DFT-r2SCAN gives a gold interstitial (Au(i)) in alpha-quartz silica (P3_221, #154) (defect charge of +1) a Bader charge of O (mean over 2 atoms 2.1 Å from the defect's centre) of -1.50 e, a Bader charge of O (mean over 4 atoms 2.7 Å from the defect's centre) of -1.62 e, a Bader charge of Si (mean over 4 atoms 2.9 Å from the defect's centre) of 3.23 e, a Bader charge of O (mean over 2 atoms 3.2 Å from the defect's centre) of -1.61 e, a Bader charge of Si (mean over 2 atoms 3.3 Å from the defect's centre) of 3.23 e and a Bader charge of O (one atom 3.5 Å from the defect's centre) of -1.61 e.
r²SCAN on r²SCAN+rVV10 geometries predicts that an O atom (in C2H3O2; bonded to C; accepting 3 H bonds from O) of reacted acetic acid (split into C2H3O2 (on Hf) and H (on O)) on hydroxylated monoclinic HfO2(-111), with 2.3 terminal OH, 2.3 bridging OH and 2.3 H2O per nm² (coverage 0.76 per nm²) (remark: other products may be lower) has a Bader charge of O (ground state) of -1.25 e, a Bader charge of O (with the core hole, counting its charge) of -0.72 e and an adsorbate's gain of Bader electrons with the core hole (which overstates the charge transfer) of 0.19.
r²SCAN on r²SCAN+rVV10 geometries gives an O atom (in C3H8AlO2; bonded to H and Al) of the adsorbed product of the step O-AlMe(OiPr)* + H2O → O-Al(OH)(OiPr)* + CH4 (earlier: AlMe2(OiPr) monomer binds at O-H and loses Me as CH4) on hydroxylated α-Al2O3(0001) termination with 15.3 μ-OH/nm² (adsorbate coverage of 0.73 per nm²) (remark: the product may have lower forms) a Bader charge of O (ground state) of -1.45 e, a Bader charge of O (with the core hole, counting its charge) of -0.84 e and an adsorbate's gain of Bader electrons with the core hole (which overstates the charge transfer) of 0.10.